First-principles data

[scalar-relativistic r²SCAN] neutral Al atom interacting with a neutral Pd atom in vacuum, lowest electronic state found, the interaction energy over the bare nuclei's repulsion (remark: not checked against measurements): screening function Φ(R = 1.1 Å) = 0.00752, screening function Φ(R = 1.2 Å) = 0.00494, screening function Φ(R = 1.3 Å) = 0.00316, screening function Φ(R = 1.4 Å) = 0.00192, screening function Φ(R = 1.5 Å) = 0.00105, screening function Φ(R = 1.6 Å) = 0.000432
[scalar-relativistic r²SCAN] neutral Y atom interacting with a neutral Os atom in vacuum, lowest electronic state found, the interaction energy over the bare nuclei's repulsion (remark: not checked against measurements; lacks spin-orbit coupling, which matters here): screening function Φ(R = 1.8 Å) = -5.61e-05, screening function Φ(R = 2 Å) = -0.000176
[scalar-relativistic r²SCAN] neutral Zr atom interacting with a neutral Pd atom in vacuum, lowest electronic state found, the interaction energy over the bare nuclei's repulsion (remark: not checked against measurements; r2SCAN's free Zr atom has a configuration that isn't the lowest in CCSD(T)): screening function Φ(R = 1 Å) = 0.00715, screening function Φ(R = 1.1 Å) = 0.00480, screening function Φ(R = 1.2 Å) = 0.00322, screening function Φ(R = 1.3 Å) = 0.00212, screening function Φ(R = 1.4 Å) = 0.00135, screening function Φ(R = 1.5 Å) = 0.000808
[scalar-relativistic r²SCAN] an isolated pair of neutral Ne and Sr atoms, lowest electronic state found, the interaction energy over the bare nuclei's repulsion (remark: not checked against measurements): screening function Φ(R = 1.8 Å) = 0.00101, screening function Φ(R = 2 Å) = 0.000509, screening function Φ(R = 2.2 Å) = 0.000271, screening function Φ(R = 2.4 Å) = 0.000163, screening function Φ(R = 2.6 Å) = 0.000112, screening function Φ(R = 2.8 Å) = 8.39e-05
[scalar-relativistic r²SCAN] an isolated pair of neutral Zr and Xe atoms, lowest electronic state found, the interaction energy over the bare nuclei's repulsion (remark: not checked against measurements): screening function Φ(R = 0.8 Å) = 0.0163, screening function Φ(R = 0.9 Å) = 0.0118, screening function Φ(R = 1 Å) = 0.00884
[scalar-relativistic r²SCAN] an isolated pair of neutral F and Mn atoms, lowest electronic state found, the interaction energy over the bare nuclei's repulsion (remark: not checked against measurements): screening function Φ(R = 0.9 Å) = 0.0135, screening function Φ(R = 1 Å) = 0.00904, screening function Φ(R = 1.1 Å) = 0.00546, screening function Φ(R = 1.2 Å) = 0.00272, screening function Φ(R = 1.3 Å) = 0.000762, screening function Φ(R = 1.4 Å) = -0.000557
[scalar-relativistic r²SCAN] neutral Na atom interacting with a neutral Mg atom in vacuum, lowest electronic state found, the interaction energy over the bare nuclei's repulsion (remark: not checked against measurements): screening function Φ(R = 1.4 Å) = 0.00631, screening function Φ(R = 1.5 Å) = 0.00521, screening function Φ(R = 1.6 Å) = 0.00439, screening function Φ(R = 1.8 Å) = 0.00319, screening function Φ(R = 2 Å) = 0.00218, screening function Φ(R = 2.2 Å) = 0.00136
[scalar-relativistic r²SCAN] neutral Ar atom interacting with a neutral Ag atom in vacuum, lowest electronic state found, the interaction energy over the bare nuclei's repulsion (remark: not checked against measurements): screening function Φ(R = 1.2 Å) = 0.00522, screening function Φ(R = 1.3 Å) = 0.00379, screening function Φ(R = 1.4 Å) = 0.00273, screening function Φ(R = 1.5 Å) = 0.00195, screening function Φ(R = 1.6 Å) = 0.00138, screening function Φ(R = 1.8 Å) = 0.000690